First-principles data

| compound | space group | case | method | result |
|---|---|---|---|---|
| Al₃Ca₃NiSi₂ | P6̄2m, #189 | (101̄0) facet, film thickness 17.7 Å | r2SCAN meta-GGA | mean nearest-neighbor separation 2.720 Å; geometric slab thickness excluding atomic radii 16.93 Å; minimum nearest-neighbour distance 2.629 Å |
| Sr3BeN2O | P4/mmm | (110) surface, 7.9 Å film | HSE06 hybrid DFT | mean nearest-neighbor separation 2.067 Å; geometric slab thickness excluding atomic radii 5.510 Å; minimum nearest-neighbour distance 1.535 Å |
| Au₂BiY₂ | P4/mbm, #127 | (100) facet, film thickness 7.9 Å | r2SCAN meta-GGA | mean nearest-neighbor separation 2.960 Å; geometric slab thickness excluding atomic radii 6.261 Å; minimum nearest-neighbour distance 2.869 Å |
| Ti2BN | Cmcm | (100) surface, 4.7 Å film | r2SCAN meta-GGA | mean nearest-neighbor separation 1.918 Å; geometric slab thickness excluding atomic radii 3.200 Å; minimum nearest-neighbour distance 1.716 Å |
| AgFe₂Pd₆ | C2/m, #12 | (100) facet, film thickness 8.1 Å | r2SCAN meta-GGA | mean nearest-neighbor separation 2.571 Å; geometric slab thickness excluding atomic radii 6.860 Å; minimum nearest-neighbour distance 2.386 Å |
| CoMoNbTi | Imm2, #44 | (100) facet, film thickness 6.4 Å | DFT (PBEsol) | mean nearest-neighbor separation 2.467 Å; geometric slab thickness excluding atomic radii 4.897 Å; minimum nearest-neighbour distance 2.396 Å |
| Au₂In | - | (101) film, about 9 Å thick, with bismuth in place of the outermost indium | DFT (PBEsol) | mean nearest-neighbor separation 2.782 Å; geometric thickness (center to center of the outermost atoms) 7.770 Å; distance from a substituted site to the nearest host atom in the film 2.800 Å |
| LaO₄Sb | C2/c, #15 | (001) facet, film thickness 4.1 Å | HSE06 hybrid DFT | mean nearest-neighbor separation 2.030 Å; geometric slab thickness excluding atomic radii 2.401 Å; minimum nearest-neighbour distance 1.940 Å |
| F₆KPt | R3̄, #148 | (112̄0) facet, film thickness 11.2 Å | r2SCAN meta-GGA | mean nearest-neighbor separation 2.015 Å; geometric slab thickness excluding atomic radii 10.42 Å; minimum nearest-neighbour distance 1.897 Å |
| Br₆InRh | C2, #5 | sheet, 2 ML | HSE06+D3 | mean nearest-neighbor separation 2.506 Å; geometric thickness (center to center of the outermost atoms) 9.316 Å; mean spacing of neighbouring layers 6.397 Å |
| Fe₅Sb₄ | I4/m, #87 | (110) facet, film thickness 6.5 Å | DFT (PBEsol) | mean nearest-neighbor separation 2.478 Å; geometric slab thickness excluding atomic radii 4.776 Å; minimum nearest-neighbour distance 2.341 Å |
| AgBSe₂ | - | (110) film, ca. 8 Å thick, in the ordered crystal's own setting, outermost Se sites occupied by Te | DFT (PBEsol) | mean nearest-neighbor separation 2.180 Å; geometric thickness (center to center of the outermost atoms) 7.832 Å; distance from a substituted site to the nearest host atom in the film 2.164 Å |
| Mn2Sn3O8 | C2/m | (100) surface, 10.0 Å film | HSE06 hybrid DFT | mean nearest-neighbor separation 2.022 Å; geometric slab thickness excluding atomic radii 8.156 Å; minimum nearest-neighbour distance 1.952 Å |
| IrNi₃Pt₃ | R3̄, #148 | (0001) facet, film thickness 8.6 Å | r2SCAN meta-GGA | mean nearest-neighbor separation 2.561 Å; geometric slab thickness excluding atomic radii 6.566 Å; minimum nearest-neighbour distance 2.531 Å |
| Ni3Cu | Imm2 | (100) surface, 3.7 Å film | DFT (PBEsol) | mean nearest-neighbor separation 2.334 Å; geometric slab thickness excluding atomic radii 2.428 Å; minimum nearest-neighbour distance 2.249 Å |
| Au₃CuMg₄ | R3̄m, #166 | (112̄0) facet, film thickness 4.6 Å | r2SCAN meta-GGA | mean nearest-neighbor separation 2.720 Å; geometric slab thickness excluding atomic radii 2.822 Å; minimum nearest-neighbour distance 2.697 Å |